Computed values

hexagonal La2O3 [P-3m1], N on O's site next to Si on La's site, charge -1, spin 1/2, on the O site with 4 La at a mean 2.39 Å, about C1 symmetry, nucleus: La with 7 O at 2.32 to 2.74 Å, 6.71 Å from the atom with the most spin by r²SCAN on HSE06 geometries (remark: this charge is never the stable one; the cell is far too small for this state; the isotropic part lacks core polarization) -> ¹³⁹La isotropic hyperfine coupling constant 21.7 MHz, anisotropic ¹³⁹La hyperfine coupling constant b (A∥ = a + 2b) -0.41 MHz